With DFT (r2SCAN), we obtain for CdZnS2 (space group P-4m2) an rms thermal displacement of Cd atoms parallel to c at 298 K of 0.118 angstrom, a Cd RMS displacement ⊥ c at 298 K of 0.123 angstrom, an rms thermal displacement of Zn atoms parallel to c at 298 K of 0.115 angstrom, a Zn RMS displacement ⊥ c at 298 K of 0.114 angstrom, an rms thermal displacement of S atoms parallel to c at 298 K of 0.104 angstrom and a S RMS displacement ⊥ c at 298 K of 0.104 angstrom.